Simulation summary

Compound & Case & Method & Remark & a-axis lattice constant [Å] & Length of lattice vector b [Å] & c-axis lattice constant [Å] & V/Z [Å³] & Largest cell-angle deviation Δθ_max from 90° [°] \\
\hline
8-formula-unit anatase TiO2 supercell with 5 Ge substituted for Ti & single SQS, zero stress, space group P2, ideal anatase axes with a ≤ b & r2SCAN+rVV10 & not checked against measurements & 3.724 & 3.724 & 9.286 & 32.20 & 0.1 \\